crystal & space group & system & method & remark & result \\
\hline
bare monoclinic ZrO2(-111) & - & ligand transfer O* + TiF4 → O-TiF3* + F*, which hands F to a top Zr atom (originally bonded to 6 O), 1.33 nm² cell & ωB97M-V//r2SCAN+rVV10 & not checked against measurements & initial-state adsorption energy E$_{ads}$ (negative values indicate binding) -3.01 eV; reaction energy relative to the separated reactants -2.82 eV \\
single HF on free-standing 1L h-BN (one molecule) with a 13-atom vacancy of the three hexagons about one B, each of the 9 rim atoms bonded to one H & - & physisorbed & r2SCAN+rVV10 & - & distance d$_{CM}$ along the surface normal from the sheet's mid-plane to the centre of mass 1.77 Å; lateral offset d$_∥$ of the centre of mass relative to the defect centre 2.38 Å; angle between the line from the molecule's F to its H and the normal that points away from the sheet 135 degrees; charge carried by the molecule according to Bader partitioning -0.06 e; shortest H(molecule)–N(sheet) distance 1.80 Å; fluorine-hydrogen bond length in the molecule 0.954 Å \\
a-HfO$_2$ (6.7 OH/nm²) & - & Cl atom (in Cl4Ta; bonded to Ta; one of 2 alike) of the adsorbed product of the step O-H* + TaCl5 → O-TaCl4* + HCl, θ = 0.84 nm⁻² & r2SCAN+rVV10 & one small patch, and a learned potential made the glass; the product may have lower forms & internuclear distance of the chlorine-tantalum bond 2.29 Å; vertical distance above the highest heavy atom of the adsorbate-free surface 2.5 Å \\
SiH$_3$Cl(ads) → SiH$_2$Cl(ads) + H(ads) on Si-terminated tetragonal MoSi$_2$(112), C$_6$H$_6$-precovered at 1.8 nm⁻² & - & 1.65 nm² surface supercell & optB88-vdW//rev-vdW-DF2 & the same calculation in rev-vdW-DF2 missed its lab check on clean surfaces' barriers; an adsorbed state may be short-lived; DFT didn't follow the whole path & reverse activation barrier from the separately adsorbed products 1.13 eV \\
a shorted capacitor of polar (Pca21) ZrO2 (111) between Ru(0001) electrodes & - & 6 cation planes thick, hcp Ru strained to fit the film, abrupt single-domain model, polarization counted from cubic fluorite, with 1/2 H added for each outermost cation at its top interface, polarized toward the top interface & RPBE on r2SCAN+rVV10 geometries & not checked against measurements & n-type Schottky barrier shift at the top interface with respect to the stoichiometric case -0.11 eV \\
C & Fd-3m & vacancy of C next to interstitial H, charge -2, Cs symmetry & r²SCAN & may depend on the cell's size and k-points & bond length r(H–C) in the defect centre 1.096 Å; total spin magnetic moment 1 μB \\
amorphous In-Ga-Zn oxide (In:Ga:Zn = 1:2:1) & - & Ga atom (bonded to 4 O at 1.82 to 1.89 Å) (the 2nd highest in coupling of 3 such), defect-free, quenched sample 6 & LAK on r2SCAN geometries & such values missed their lab check; a learned potential made the glass & gallium-71 quadrupolar coupling C_Q 13.7 MHz \\
Ru(acac)3 adsorbed on Ru(0001) precovered with 5.7 NH per nm² & - & 1.59 nm² cell, acac: acetylacetonate & rev-vdW-DF2 & this method missed its lab check on clean surfaces & adsorption energy (negative values indicate binding) -2.11 eV; change in E$_{ads}$ with respect to the pristine surface (positive = less strongly bound) 1.04 eV \\